Calculated properties

* MoO3Y (space group Pnma, no. 62): r²SCAN+U, quasi-harmonic to first order average linear thermal expansion coefficient at 300 K (r2SCAN+U) 7.7 ppm/K, average Grüneisen parameter at 300 K (r2SCAN+U) 1.55, (∂p/∂T)_V (300 K, r2SCAN+U) 4.10 MPa/K, αa(300 K) from r2SCAN+U 0.4 ppm/K, lattice thermal expansion coefficient (1/b)(db/dT) at 300 K from r2SCAN with a Hubbard U correction 4.9 ppm/K, coefficient of linear thermal expansion (CLTE) in the c direction at 300 K from r2SCAN with a Hubbard U correction 17.8 ppm/K
* AsNiO3 (space group P1, no. 1): r²SCAN+U, quasi-harmonic to first order average linear thermal expansion coefficient at 300 K (r2SCAN+U) 7.9 ppm/K, linear expansion coefficient α averaged over 300–1000 K using r2SCAN with a Hubbard U correction 9.3 ppm/K, average Grüneisen parameter at 300 K (r2SCAN+U) 0.80, (∂p/∂T)_V (300 K, r2SCAN+U) 2.05 MPa/K
* NiTiF6 (space group R-3): r²SCAN+U, quasi-harmonic to first order average linear thermal expansion coefficient at 300 K (r2SCAN+U) 29.7 ppm/K, average Grüneisen parameter at 300 K (r2SCAN+U) 0.56, (∂p/∂T)_V (300 K, r2SCAN+U) 1.49 MPa/K, αa(300 K) from r2SCAN+U 46.7 ppm/K, lattice thermal expansion coefficient (1/b)(db/dT) at 300 K from r2SCAN with a Hubbard U correction 46.7 ppm/K, coefficient of linear thermal expansion (CLTE) in the c direction at 300 K from r2SCAN with a Hubbard U correction -4.2 ppm/K
* Cu3MgO14V4 (space group P1, no. 1): r²SCAN+U+rVV10, quasi-harmonic to first order average linear thermal expansion coefficient at 300 K (r2SCAN+U) -2.8 ppm/K, linear expansion coefficient α averaged over 300–1000 K using r2SCAN with a Hubbard U correction -1.7 ppm/K, average Grüneisen parameter at 300 K (r2SCAN+U) -0.21, (∂p/∂T)_V (300 K, r2SCAN+U) -0.48 MPa/K
* Cu2FeO4 (space group Imma, no. 74): r²SCAN+U, quasi-harmonic to first order average linear thermal expansion coefficient at 300 K (r2SCAN+U) 9.2 ppm/K, linear expansion coefficient α averaged over 300–1000 K using r2SCAN with a Hubbard U correction 10.8 ppm/K, average Grüneisen parameter at 300 K (r2SCAN+U) 1.31, (∂p/∂T)_V (300 K, r2SCAN+U) 4.17 MPa/K
* Fe9O10 (space group P-1, no. 2): r²SCAN+U, quasi-harmonic to first order average linear thermal expansion coefficient at 300 K (r2SCAN+U) 9.7 ppm/K, linear expansion coefficient α averaged over 300–1000 K using r2SCAN with a Hubbard U correction 11.1 ppm/K, average Grüneisen parameter at 300 K (r2SCAN+U) 1.42, (∂p/∂T)_V (300 K, r2SCAN+U) 4.64 MPa/K
* MgMn2(PO4)2 (space group P-1): r²SCAN+U, quasi-harmonic to first order average linear thermal expansion coefficient at 300 K (r2SCAN+U) 6.4 ppm/K, linear expansion coefficient α averaged over 300–1000 K using r2SCAN with a Hubbard U correction 7.8 ppm/K, average Grüneisen parameter at 300 K (r2SCAN+U) 0.63, (∂p/∂T)_V (300 K, r2SCAN+U) 1.45 MPa/K
* GeNiO3 (space group R-3, no. 148): r²SCAN+U, quasi-harmonic to first order average linear thermal expansion coefficient at 300 K (r2SCAN+U) 7.3 ppm/K, linear expansion coefficient α averaged over 300–1000 K using r2SCAN with a Hubbard U correction 8.92 ppm/K, average Grüneisen parameter at 300 K (r2SCAN+U) 1.46, (∂p/∂T)_V (300 K, r2SCAN+U) 4.54 MPa/K